DFT results

LAK on r2SCAN geometries gives an In atom (bonded to 6 O; 2.18 Å from the defect) at an O vacancy (charge +2; the missing O was bonded to 4 In; nearest metals In at 2.2 Å, In at 2.2 Å, In at 2.4 Å, In at 2.4 Å and In at 3.0 Å) in amorphous oxide of In and Zn in the atomic ratio 5:1 (remark: such values missed their lab check, which had only other elements; a learned potential made the glass) a ¹¹⁵In quadrupole coupling C_Q (eQV_zz/h) of -154 MHz.
ωB97M-V/SMD//B3LYP-D4 gives the OH⁻ + N(CH3)4⁺ cleavage of SiH3-H at its Si-H bond in water (3 further explicit waters, etchant at 1 mol/L, its parts already together, associative path) (remark: this method missed its lab check; rough, as its top isn't a saddle) a gas-phase ΔE_el part of the activation Gibbs energy at 25 °C of 60.7 kJ mol⁻¹, an implicit solvation contribution to the free energy barrier at 25 °C of -40.7 kJ mol⁻¹, a ZPE correction to the activation free energy at 25 °C of -5.4 kJ mol⁻¹, a thermal enthalpy component of the free energy barrier at 25 °C of 3.8 kJ mol⁻¹ and an entropic component of the activation free energy (−TΔS, 25 °C) of 26.8 kJ mol⁻¹.